| Compound | Space group | System | Functional | Remark | Result |
|---|---|---|---|---|---|
| Sc3AsTe (100) surface | #11 | 6.4 Å thick film | DFT-LDA | doubtful: it includes the strain energy of another functional's geometry | surface energy 1.18 J/m2 |
| Zr3PtCu2Al3 | #157 | point defect Pt_Al (q = 0), 27-atom supercell | HSE06 hybrid DFT | - | density of states within about 0.4 eV of the Fermi level 0.509 states/eV per atom |
| MgHfPtPd | F-43m | - | DFT-LDA | - | density of states within about 0.4 eV of the Fermi level 0.549 states/eV per atom |
| Li4SrBi2 (11-20) surface | #166 | 7.2 Å thick film | r²SCAN+rVV10 | - | surface energy 0.76 J/m2 |
| Hf4NiGe4 | C2/m | (110) surface, 10.4 Å film | HSE06 hybrid DFT | - | density of states within about 0.2 eV of the Fermi level 0.431 states/eV per atom |
| Y6SiS5 | C2/m | In substituting for Y (site 1 of 2), 1 in 18 | r2SCAN meta-GGA | - | lattice constant a 6.886 Å; lattice constant b 11.94 Å; lattice constant c 6.870 Å; mean distance from the doped site to its 6 nearest neighbours 2.936 Å; change in volume per atom 1.484 % |
| Cs2MnF5 | #123 | - | r²SCAN+rVV10 | not the ground state | largest spin moment on one atom 3.434 μB |
| HgGa2S2Se2 | #5 | - | PET-OMat-S (machine-learned potential) | - | formation energy -0.52 eV/atom |